Calculated properties

When the aqueous cleavage of the In-P bond of In(OH)2(H2O)-PH2 (a cluster model of InP) by water (4 further explicit waters, in pure water, hydrolysis) is calculated with ωB97M-V/C-PCM//B3LYP-D4 (remark: this method missed its lab check; the change with temperature is unreliable; the metal has fewer neighbors than in many solids, so may react far more easily than its film; the metal may hold too few waters; ωB97M-V's barriers on metals are below measured ones), the log10 of the pseudo-first-order Eyring rate constant per bond in s⁻¹ at 80 °C in pure water is -3.4 and the log10 of the pseudo-first-order Eyring rate constant per bond in s⁻¹ at 160 °C in pure water is -1.0.
We ran PBEsol on r2SCAN geometries on Cd diffusion by exchange with a vacancy in cubic Mo₃Si (space group Pm3̄n) (on Mo's site, paired with a vacancy of Mo) (remark: not checked against measurements; an upper bound; activation energies built on it missed their lab check) and found that its E_m along [010] is 3.59 eV, its upper bound on the 3D migration barrier is 3.88 eV and its highest saddle-point energy for solute jumps, relative to the most stable solute–vacancy pair is 2.06 eV.
When the band of the torsion of OH bonded to Hf (one mode per cell) at the reacting site before the step Hf-O-H* + TiCl4 → Hf-O-TiCl3* + HCl (earlier: HfCl4 binds at O-H and loses Cl as HCl, then H2O replaces the grafted group's Cl with OH, releasing HCl (three times)) on α-cristobalite SiO₂(101) with a single-silanol density of 4.9 nm⁻² (1.6 nm² cell) is calculated with GGA-PBEsol (remark: such values missed their lab check in r2SCAN+rVV10; less sure, as it couples to atoms that were held), the ω_harm is 419 cm-1.
When a N atom occupying an O lattice site in A-La₂O₃ (net spin 0 μB at charge +1 and 1 μB at charge 0, in a metastable form at charge +1) is calculated with HISS (remark: one charge is never the lowest (negative U); a lower electronic state was found; such values missed their lab check), the vertical emission energy for radiative electron capture at charge state +1 is 4.47 eV.
When Y diffusion by exchange with a vacancy in hexagonal Ti₅Si₃ (space group P6₃/mcm) (on Ti's site, paired with a vacancy of Ti) is calculated with optB86b-vdW on r2SCAN geometries (remark: not checked against measurements), the solute–vacancy binding energy (positive = attractive) is 0.05 eV.
When O interstitial in amorphous In-Ga-Zn-O (In:Ga:Zn = 4:1:1) is calculated with DD-PBE0 (remark: a learned potential made the glass; not checked against measurements, and a related check on crystals missed), the σ of ε(0/-2) over sites is 0.19 eV and the standard deviation over sites of the (0/-2) transition level above the valence band maximum is 0.19 eV.
When P on Si's site next to interstitial F in 4H-SiC (space group P63mc) (4H polytype, charge 0, Cs symmetry) is calculated with RPBE at r2SCAN's lattice (remark: further local modes may be missing), the interatomic distance d_P–C from the defect P, averaged over 4 adjacent C atoms is 1.837 Å and the interatomic distance d_F–Si from the defect F, averaged over 3 adjacent Si atoms is 1.886 Å.
We ran ωB97M-V//ωB97X-D3(BJ) on the reactant complex of the gas-phase abstraction Ir(acac)3 + H → Ir(CH3C(O)CHC(CH2)O)(acac)2 + H2 (doublet; acac: acetylacetonate) (remark: not checked against measurements) and found that its ΔH_298 with respect to the isolated reactants is -0.1 kJ mol⁻¹.
We ran r²SCAN on a native O interstitial complexed with a Ti atom occupying an In lattice site in bixbyite In₂O₃ (space group Ia3̄) (charge -1, on the In site with 6 O at 2.13 to 2.23 Å, atom: O with 1 Ti at 1.81 Å and 2 In at 2.14 to 2.22 Å, part of the defect) and found that its net Bader charge on O in the ground state is -1.15 e and its O Bader charge variation ΔQ with respect to the perfect lattice is 0.14 e.
When hexafluoroacetylacetone (enol) adsorbed on amorphous Al2O3 with 7.2 F per nm² (coverage 0.90 per nm², intact) is calculated with HSE06-D3//r2SCAN+rVV10 (remark: not checked against measurements; one small patch, and a learned potential made the glass; the surface is metastable, as it has a lower form), the electronic adsorption energy ΔE_ads, exothermic negative is -1.29 eV.
We ran HSE on a near-interface In vacancy at Al₂O₃ on cation-terminated In₀.₅Ga₀.₅As(001) (9.3 Å into the In0.5Ga0.5As from interface 2, the lower cation-terminated (001) face of In0.5Ga0.5As against Al2O3, at a site bonded to 4 As) (remark: one site in one model) and found that its net spin magnetic moment in charge state -2 is 1 Bohr magnetons, its d_min(As–As) across the vacancy, q = -2 is 3.54 Å and its Hirshfeld spin on the main spin-bearing atom, As, q = -2 is 0.50 Bohr magnetons.
We ran a mean-field microkinetic model on RPBE//rev-vdW-DF2 (worse than guessing on published processes) on Mo₂N deposited by thermal ALD (MoO₂Br₂ pulse, then NH₃ pulse) on Mo/N-terminated β-Mo₂N(001) (doses: 10 Pa for 2 s then 100 Pa for 10 s, with 5 s purges) (remark: this model missed its lab check; the model lacks some of a nitride's states, so a lack of growth may be false; saturation is unsure, as dense layers rebuild the surface; no growth of Mo2N; that may be false, as this functional puts deposition too far uphill) and found that its net growth per cycle (GPC) of Mo at 100 °C is 0.00 atoms/nm², its net growth per cycle (GPC) of N at 100 °C is 0.00 atoms/nm², its net growth per cycle (GPC) of Mo at 200 °C is 0.00 atoms/nm², its net growth per cycle (GPC) of N at 200 °C is 0.038 atoms/nm², its net growth per cycle (GPC) of Mo at 300 °C is 0.00 atoms/nm² and its net growth per cycle (GPC) of N at 300 °C is 0.00 atoms/nm².
When the cleavage of cyclo[CH(SiH)CHCHCHCH]* to cyclo[CH(Si)CHCHCHCH]* + H* on HfSi(210), Si termination, with axis lengths b < c < a is calculated with optB88-vdW//rev-vdW-DF2 (remark: the same calculation in rev-vdW-DF2 missed its lab check), the E_a from the adsorbed reactant is 0.69 eV.
When cation-codoped polar orthorhombic ZrO₂ containing La (12.5% of cation sites) and Mo (6.25% of cation sites) (stress-free, one quasi-random Zr26La4Mo2O64 cell, uniform polarization reversal through the tetragonal structure) is calculated with r²SCAN (remark: the same calculation in r2SCAN+rVV10 missed its lab check; probably an upper bound; the tetragonal structure is distorted; real films switch at far lower fields), the E_c (intrinsic, max. path slope, forward) is 4.2 MV/cm and the theoretical intrinsic coercivity from the steepest slope of the polarization-reversal path, backward is 14.5 MV/cm.
We ran HISS on O-site N near the a-HfO₂/a-InGaZn₄O₇ interface (1.9 Å into the amorphous InGaZn4O7 from interface 2, at a site bonded to 1 Ga + 1 In + 2 Zn) (remark: one site in one model; a metastable level in HSE06; a nearby site is lower; a lower state of another sort isn't counted; includes a wider rearrangement of the stack; not converged with the cell's size; the same calculation in HSE06 missed its lab check) and found that its E_t − E_v (+4/+3), a-InGaZn₄O₇ is 2.39 eV.
We ran r2SCAN with a full core hole on an O atom (neighbours Ga at 1.86 Å (which has 4 O), Ga at 2.02 Å (5 O), In at 2.24 Å (6 O), In at 2.37 Å (5 O); 3.37 Å from the defect) at an O vacancy (charge 0; the missing O was bonded to 2 Ga and 1 Zn; nearest metals Zn at 1.5 Å, Ga at 1.5 Å, Ga at 2.6 Å, In at 3.3 Å and In at 3.8 Å) in low-density non-crystalline InGaZnO₄ (mass density 5.24 g/cm³) (remark: such values missed their lab check; a learned potential made the glass; includes a lasting rearrangement of the glass) and found that its oxygen K-edge absorption threshold shift ΔE relative to the same atom in the absence of the defect is -0.34 eV and its shift in the center of gravity of the O K-edge absorption relative to the same atom without the defect is 0.34 eV.
We ran rev-vdW-DF2 on the reaction Si3H8* → SiH3SiHSiH3* + H* on Si-terminated NbSi2(10-12) precovered with 7.8 CH3O per nm² (1.53 nm² cell) (remark: this method missed its lab check on clean surfaces' barriers; the surface itself rearranges; the layer rearranges into a higher form than its reference, and a lower one may exist; the barrier may be too low, as DFT didn't follow the whole path) and found that its reverse barrier height, E_b,rev, from products at infinite separation on the surface is 1.24 eV.
When a Ga atom (bonded to 6 O at 1.92 to 2.16 Å) in amorphous In-Ga oxide (In:Ga = 1:2) (defect-free, quenched sample 8) is calculated with r²SCAN (remark: such values missed their lab check; a learned potential made the glass), the quadrupole interaction constant C_Q of the ⁷¹Ga nucleus is 16.2 MHz and the EFG tensor asymmetry is 0.12.
When the gas-phase dissociative electron attachment e⁻ + NbF5(NCMe) → NbF4(NCMe)⁻ (rearranged) + F (NCMe: acetonitrile) is calculated with r2SCAN-D4//ωB97X-D3(BJ) (remark: not checked against measurements), the thermodynamic threshold energy at 0 K is 3.16 eV.
When (Be, Hf)-codoped GaN in the rocksalt structure (25% and 25% of cation sites, respectively) (stress-free, one quasi-random Ga24Be12Hf12N48 cell) is calculated with r2SCAN+rVV10, the volume per cation is 20.34 Å^3.
When wurtzite-structure Al₀.₆₇Sc₀.₃₃N with 16.7% of its cation sites occupied by Y ((0001) film at +1% biaxial strain, one quasi-random Al24Sc16Y8N48 cell, lowest unconstrained path found for polarization reversal in 48 formula units) is calculated with HSE06 on r2SCAN+rVV10 geometries (remark: not checked against measurements), the activation barrier for ferroelectric switching is 36.7 meV per formula unit.
We ran PBEsol ΔSCF on r2SCAN+rVV10 geometries on a C atom (bonded to O and 2 C, and to C of the surface; one of 2 alike) of intact adsorbed acetylacetone (enol) on hydrogen-free diamond(100) (2×1) symmetric-dimer surface (coverage 0.99 per nm²) (remark: at best metastable, as a reacted form is lower) and found that its C 1s core-level binding energy (CLBE, from the surface's pre-adsorption vacuum level, aligned to one measured peak) is 291.89 eV and its ΔBE(C 1s) vs. the substrate peak is 0.83 eV.
When a surface Hf atom (bonded to 5 F and O, and to N of the adsorbate; 0.7 Å below the adsorbate-free surface's top heavy atom) beside intact adsorbed ZrCp(NMe2)3 on fluorinated monoclinic HfO2(-111), with 18.3 F per nm² (coverage 0.76 per nm²) is calculated with r2SCAN ΔSCF on r2SCAN+rVV10 geometries (remark: its lab check passed, but had no case like this; the surface is metastable, as it has a lower form; partly dissociated, with a bond stretched by over 18%; a bond of the surface opens; less sure for a transition metal in a compound), the Hf 4f7/2 BE shift from the substrate line (initial-state part only) is 1.28 eV.
We ran optB86b-vdW on r2SCAN geometries on Sc on Ir's site in Ir (space group Fm-3m) (remark: not checked against measurements) and found that its heat of solution of Sc from bulk scandium is -2.40 eV.
We ran r2SCAN+rVV10 on a surface O atom (bonded to H and Si, and to Hf of the adsorbate; level with the adsorbate-free surface's top heavy atom; one of 2 alike) beside intact adsorbed HfCl4 on Si(111)–OH (one Si–OH bond on each surface Si) (coverage 0.87 per nm²) (remark: an idealized termination) and found that its bond length d(O-H) is 0.97 Å, its bond length d(O-Si) is 1.74 Å and its length of the O-Hf bond to the adsorbed species is 2.32 Å.
We ran rev-vdW-DF2 on Al(Me-amd)(C2H5)2 adsorbed on Al/Cu-terminated θ-CuAl2(101) (Me-amd: N,N'-dimethylacetamidinate) (remark: this method missed its lab check on binding energies) and found that its harmonic Gibbs free energy of adsorption at 10 Pa and 200 °C is 0.12 eV, its harmonic Gibbs free energy of adsorption at 10 Pa and 300 °C is 0.44 eV and its harmonic Gibbs free energy of adsorption at 10 Pa and 400 °C is 0.75 eV.
We ran r²SCAN on hexagonal CdS (space group P6₃mc) (wurtzite structure, in tension along [2-1-10], other stresses relaxed) and found that its Cd-S bond length (most elongated bond of this type) under a tensile strain of 12.5% is 2.613 Å, its Cd-S bond length (most elongated bond of this type) under a tensile strain of 15% is 2.633 Å, its Cd-S bond length (most elongated bond of this type) under a tensile strain of 15.6% is 2.636 Å, its Cd-S bond length (most elongated bond of this type) under a tensile strain of 16.2% is 2.641 Å, its Cd-S bond length (most elongated bond of this type) under a tensile strain of 17.5% is 2.650 Å and its Cd-S bond length (most elongated bond of this type) under a tensile strain of 19.1% is 2.661 Å.
When an In atom (bonded to 6 O and 1 H; to 6 O without the defect; 2.14 Å from the defect) at an O vacancy holding one H (charge +1; as H on metal; the missing O was bonded to 3 In and 1 Ga; nearest metals In at 2.1 Å, Ga at 2.2 Å, In at 2.2 Å, In at 2.5 Å and In at 3.4 Å) in a-InGaO (In:Ga = 3:1) is calculated with r²SCAN (remark: not checked against measurements; a learned potential made the glass; without the cell's charged background, about 0.2 eV higher per unit of positive charge; with the core hole its sign may differ), the In 1s binding energy shift without final-state effects, relative to the In average in the defect-free film is 0.36 eV and the initial-state In 1s core-level binding energy shift relative to the same atom in the defect-free structure is 0.39 eV.
We ran r²SCAN on cubic ZnTe (space group F4̄3m) (in shear on (111) along [1-10], other stresses relaxed) and found that its interatomic distance of the most elongated Zn-Te neighbor pair at 38.5% applied shear strain is 2.784 Å, its interatomic distance of the most elongated Zn-Te neighbor pair at 42% applied shear strain is 2.811 Å and its interatomic distance of the most elongated Zn-Te neighbor pair at 45.5% applied shear strain is 2.848 Å.
We ran harmonic transition-state theory on rev-vdW-DF2 on the SiHCl₃* → SiCl₃* + H* elementary reaction on Si-terminated PtSi ((011) facet, axes b < a < c) with an Pt precoverage of 17.7 per nm² (1.58 nm² cell) (remark: this method missed its lab check on clean surfaces' barriers; an adsorbed state may be short-lived; it may split as it lands; the saddle is mainly another motion than the bond's breaking; may be too fast, as any rise to the separated fragments isn't counted) and found that its log10(k_1/s⁻¹), forward step, T = 200 °C is 12.1, its log10(k_1/s⁻¹), forward step, T = 300 °C is 12.1 and its log10(k_1/s⁻¹), forward step, T = 400 °C is 12.1.
We ran HSE on a Sc atom occupying an Al lattice site complexed with a B atom occupying an Al lattice site in AlN (charge +1, spin 1/2, about Cs symmetry, nucleus: N with 3 Al at 1.89 to 1.93 Å, with the most spin) and found that its smallest-magnitude principal value of the ¹⁴N hyperfine tensor is -11.6 MHz, its ¹⁴N A-tensor eigenvalue of intermediate magnitude is -11.8 MHz, its largest-magnitude principal value of the ¹⁴N hyperfine tensor is 98.9 MHz and its core polarisation term of the ¹⁴N isotropic HFCC is -36.6 MHz.
We ran harmonic transition-state theory on optB88-vdW//rev-vdW-DF2 on CH₃OH(a) → CH₃O(a) + H(a) on the Mo(110) surface with a preadsorbed chlorine density of 5.3 atoms/nm² (1.12 nm² cell) (remark: the same calculation in rev-vdW-DF2 missed its lab check on clean surfaces' barriers; the layer rearranges into a higher form than its reference, and a lower one may exist) and found that its log10(k_1/s⁻¹), forward step, T = 200 °C is 9.1, its log10(k_1/s⁻¹), forward step, T = 300 °C is 9.8, its log10(k_1/s⁻¹), forward step, T = 400 °C is 10.3 and its 300 °C reverse rate constant per site at unit coverages, log10(k/s⁻¹) is -0.3.